DFT results

* Al (Fm-3m), coherent twin boundary on (111), under 3% compressive strain along the plane's normal, counting the work against that constant stress: r2SCAN (remark: rough) expansion normal to the fault plane 0.03 Å
* F-covered Ir(111) at a coverage of 11.8 F atoms/nm², starting from the clean surface, A = 0.76 nm² per surface cell: rev-vdW-DF2//r2SCAN+rVV10 (remark: r2SCAN+rVV10 missed its lab check on level shifts) φ 8.23 eV, Φ(modified) − Φ(unmodified) 2.46 eV
* second intermediate in the aqueous cleavage of the Si-H bond of Si-H on the dimer of a nine-atom cage cut from Si(100) and capped with H (a cluster model of silicon) by F⁻, 3 further explicit waters, etchant at 1 mol/L, associative path; at this point: adduct: B3LYP-D4/C-PCM d(Si–H) for the bond to the leaving group 1.496 Å, d(Si–F) of the new bond 1.916 Å, angle between the newly bound group and the leaving group at the reaction center 86 deg
* atomic S on the β-Si₃N₄(0001) surface carrying 6.0 NH₂ and 6.0 NH per nm², coverage 0.67 per nm², reacted: NSH2 (with NH2 from the surface, on Si): rev-vdW-DF2//r2SCAN+rVV10 (remark: not checked against measurements; other products may be lower) reaction energy for chemisorption from the gas, with reaction at the surface (negative = exothermic) -2.22 eV
* wurtzite BeO (No. 186), Cᵢ defect, most stable configuration on the diffusion path: HSE06 (remark: a rival form or path lies close; not checked against measurements) relaxation volume in charge state -2 with the Fermi level at the valence band maximum 19.9 Å3, relaxation volume ΔV_rel of the -2 charge state, Fermi energy at the conduction band edge 3.9 Å3
* single water molecule incorporated molecularly or as two hydroxyl groups in amorphous indium gallium zinc oxide (In:Ga:Zn = 2:1:1), at a site beside a void where it rests at charge 0 as two hydroxyls, with O bonded to In at 2.15 Å, In at 2.18 Å, In at 2.45 Å, and O bonded to Zn at 1.95 Å, In at 2.11 Å: HSE06 (remark: a learned potential made the glass; not checked against measurements, and a related check on crystals missed; one site in one model) energy difference ΔE (two hydroxyls minus intact molecule) -0.33 eV
* low-density amorphous InGaZnO₄ (4.75 g/cm³), In atom (neighbours O at 2.09, 2.17, 2.19, 2.32, 2.34 and 2.38 Å; nearest metal Ga at 2.99 Å; 5.09 Å from the defect) at an O vacancy holding one H (charge 0; as H on metal; the missing O was bonded to 2 In and 1 Zn; nearest metals Zn at 1.7 Å, In at 2.3 Å, In at 2.4 Å, Ga at 3.2 Å and Ga at 3.7 Å): LAK on r2SCAN geometries (remark: not checked against measurements; a learned potential made the glass; the isotropic part lacks core polarization; this form is never the stable one in HSE06) isotropic hyperfine constant A_iso of ¹¹⁵In 128 MHz, A_min(¹¹⁵In) (hyperfine principal value of smallest magnitude) 123 MHz, ¹¹⁵In A-tensor principal value (middle by absolute value) 123 MHz, principal hyperfine parameter Aii of ¹¹⁵In (largest in magnitude) 137 MHz
* argutite (GeO₂), Nᵢ defect: r2SCAN r_min(N–O), charge state q = +1 1.22 Å, r_min(N–O), charge state q = 0 1.30 Å, r_min(N–O), charge state q = -1 1.39 Å
* a Si vacancy near the interface of SiO2 on the polar faces of 4H-SiC, 1.3 Å into the 4H-SiC from interface 2, the C face, (000-1), of 4H-SiC against SiO2, at a site bonded to 4 C: HSE06 (remark: one site in one model; the defect moves or rebonds away from this site) spin-only total magnetic moment of the supercell, charge state +1 1 μB, shortest distance between C atoms on opposite sides of the vacancy, charge state +1 1.55 Å, maximum Hirshfeld spin moment on a single atom (C), charge state +1 0.47 μB
* Cr(CO)₆ on fluorinated α-Al₂O₃(0001), bridging F density 15.3 × 10¹⁴ cm⁻², coverage 0.73 × 10¹⁴ cm⁻², molecular state: r2SCAN+rVV10 slab deformation energy 0.00 eV, molecular deformation energy on adsorption 0.00 eV, ΔE_int of the deformed adsorbate and slab -0.38 eV, nonlocal dispersion component of E_ads -0.29 eV
* diamond cubic Si (Fd-3m), interstitial Ir, net spin 1 μB at charge 0 and 0 μB at charge -1: HSE06 (remark: such values missed their lab check) emission bandwidth at 0 K for electron capture by a center of charge 0 0.10 eV, emission linewidth at 0 K for hole capture by the -1 charge state 0.09 eV
* As–Xe pair (neutral atoms, isolated), lowest state found, E(AB) − E(A) − E(B): scalar-relativistic LDA (remark: not checked against measurements) V(r = 2.2 Å) 1.957 eV, V(r = 2.4 Å) 1.013 eV, V(r = 2.6 Å) 0.734 eV, V(r = 2.8 Å) 0.416 eV, V(r = 3 Å) 0.135 eV, V(r = 3.25 Å) -0.020 eV